Calculated properties

[TM] chalcopyrite silver gallium selenide (I-42d), gallium-site gold (Au_Ga), 1 in 8 (remark: doubtful: the moment doesn't fit the electron count, so bands are partly filled on this k-mesh): total spin moment per cell = 0.532 μB, maximum site-projected spin moment = 0.057 μB
[r2SCAN meta-GGA] Sr2B2S5 (P1), sulfur-site antimony (Sb_S) (site 5 of 5), 1 in 20: total spin moment per cell = 1 μB, maximum site-projected spin moment = 0.195 μB
[mBJ] InAl3P2As2 (Pm), neutral phosphorus self-interstitial (P_i), 32-atom cell (remark: doubtful): total spin moment per cell = 0.333 μB, maximum site-projected spin moment = 0.068 μB
[GGA-PBEsol] MgHgZnS3 (P3m1), mercury-site indium (In_Hg) (site 2 of 2), 1 in 8 (remark: doubtful: the moment doesn't fit the electron count, so bands are partly filled on this k-mesh): total spin moment per cell = 0.714 μB, maximum site-projected spin moment = 0.043 μB
[GGA-PBEsol] PdNiF6 (R-3), nickel-site platinum (Pt_Ni), 1 in 4: total spin moment per cell = 4 μB, maximum site-projected spin moment = 1.567 μB
[GGA-PBEsol] RbAuS2O8 (P-1), neutral copper at an interstitial site (Cu_i), 36-atom cell: total spin moment per cell = 1 μB, maximum site-projected spin moment = 0.403 μB
[HSE06 hybrid DFT] CaMoSiO5 (C2/c), neutral calcium vacancy (V_Ca), 32-atom cell (remark: doubtful): total spin moment per cell = 6 μB
[GGA-PBEsol] Cu3NbS2Te2 (Cmm2), neutral Nb interstitial, 32-atom cell: total spin moment per cell = 1 μB, maximum site-projected spin moment = 0.322 μB
[DFT-LDA] CdHg2S2Se (C2), Sb substituting for Se, 1 in 4 (remark: doubtful): total spin moment per cell = 0.000 μB, maximum site-projected spin moment = 0.000 μB
[HSE12] Mn3SnN (Pm-3m), S substituting for N, 1 in 7: total spin moment per cell = 69.37 μB, maximum site-projected spin moment = 3.191 μB
[PBEsol+D3(BJ)] In7NP6 (Imm2), neutral indium vacancy (V_In) (site 4 of 4), 28-atom cell: total spin moment per cell = 1.041 μB, maximum site-projected spin moment = 0.450 μB
[TM] HInO2 (P2_13), neutral hydrogen vacancy (V_H), 64-atom cell: total spin moment per cell = 1 μB, maximum site-projected spin moment = 0.462 μB
[r2SCAN meta-GGA] stannite Cu2ZnGeS4 (I-42m), Cl substituting for S, 5% Cl: total spin moment per cell = 1 μB, maximum site-projected spin moment = 0.196 μB
[r2SCAN meta-GGA] Tl3CoCl5 (I4/mcm), thallium-site cadmium (Cd_Tl) (8-fold site), 1 in 12: total spin moment per cell = 11 μB, maximum site-projected spin moment = 2.422 μB
[GGA-PBEsol] wurtsalt ZnZrN2 (P3m1), nitrogen-site germanium (Ge_N) (6-fold site), 1 in 18: total spin moment per cell = 1 μB, maximum site-projected spin moment = 0.228 μB
[r2SCAN meta-GGA] In8P4As3Sb (P3m1), neutral phosphorus vacancy (V_P) (site 3 of 4), 48-atom cell (remark: doubtful: the moment doesn't fit the electron count, so bands are partly filled on this k-mesh): total spin moment per cell = 0.501 μB, maximum site-projected spin moment = 0.045 μB
[HSE06 hybrid DFT] SnGe5 (P6_3mc), germanium-site arsenic (As_Ge) (site 4 of 5), 1 in 40 (remark: doubtful): total spin moment per cell = 0.500 μB, maximum site-projected spin moment = 0.028 μB
[r2SCAN meta-GGA] potassium dititanate (K2Ti2O5) (C2/m), oxygen-site phosphorus (P_O) (next to 1 Ti), 1 in 20: total spin moment per cell = 1 μB, maximum site-projected spin moment = 0.453 μB
[r2SCAN meta-GGA] Ca3SiO (Imma), calcium-site chromium (Cr_Ca) (11-fold site), 1 in 18: total spin moment per cell = 4.031 μB, maximum site-projected spin moment = 3.404 μB
[r2SCAN meta-GGA] Ba2OsInO6 (Fm-3m), barium-site potassium (K_Ba), 1 in 6 (remark: not the ground state): total spin moment per cell = 8 μB, maximum site-projected spin moment = 1.487 μB
[optPBE-vdW] Sc7NiCl12 (R-3), neutral Sc interstitial, 40-atom cell (remark: doubtful: the moment doesn't fit the electron count, so bands are partly filled on this k-mesh): total spin moment per cell = 0.760 μB, maximum site-projected spin moment = 0.510 μB
[PBEsol+U] elpasolite-type K2LiFeF6, fluorine-site bromine (Br_F), 1 in 24: total spin moment per cell = 20 μB, maximum site-projected spin moment = 4.273 μB
[r²SCAN+D4] Ga4NP2As (P-4m2), arsenic-site silicon (Si_As), 1 in 4 (remark: doubtful): total spin moment per cell = 0.333 μB, maximum site-projected spin moment = 0.077 μB
[r2SCAN meta-GGA] monocalcium aluminate (CaAl2O4) (P2_1/m), calcium-site zirconium (Zr_Ca), 1 in 4: total spin moment per cell = 2 μB, maximum site-projected spin moment = 1.170 μB